| Crystal | Space group | Method | Average vacancy-set energy [eV] |
|---|---|---|---|
| ordered SrIn<sub>0.5</sub>Al<sub>1.5</sub> | Cm | r2SCAN | 1.18 |
| GeNp<sub>2</sub>Ru<sub>3</sub> | R-3m | r2SCAN | 1.73 |
| Al<sub>16</sub>Pd<sub>7</sub>Sc<sub>6</sub> | Fm-3m | r2SCAN | 1.27 |
| AgIn<sub>3</sub>Sr<sub>2</sub> | Cm | r2SCAN | 1.09 |
| GdPd5 | Cmmm | r2SCAN | 1.33 |
| Fe<sub>4</sub>Ni<sub>15</sub>Sn | P4/mmm | r2SCAN | 0.54 |
| LuSn3 | Cmcm | r2SCAN | 1.17 |
| Zr2Si | I4/mcm | r2SCAN | 3.40 |